[HSE12] VFeF6 (R-3, #148): softest optical mode frequency at q = 0 (negative if unstable) = 82.50 cm⁻¹
[N12-SX] SiSe (Cmc21, #36): theoretical band gap = 1.1 eV
[PET-OMat-S (machine-learned potential)] Li2MgZnAs2 (P-4m2): single-crystal elastic constant C44 = 41.42 GPa, Poisson's ratio (Hill) = 0.190, isotropic aggregate VP = 5.317 km/s, polycrystalline transverse sound velocity = 3.290 km/s, Debye temperature (elastic) = 406.0 K
[PBEsol] NbRu2Cu (P4/mmm, #123) (remark: without LO-TO splitting): top zone-centre optical mode = 237 cm⁻¹
[RPA@r²SCAN] Hf3S2 (I4/mmm, #139): ΔHf = -1.3 eV atom⁻¹
[revTPSS] WMoPt2 (Pmmm, #47): ΔHf = -0.2 eV atom⁻¹
[PBEsol] YScIn2N4 (Pmm2) (remark: doubtful): hole conductivity effective mass (directional harmonic mean) = 0.677 m₀
[HSE06] TaB4 (P63/mmc, #194): volume per atom = 9 Å^3/atom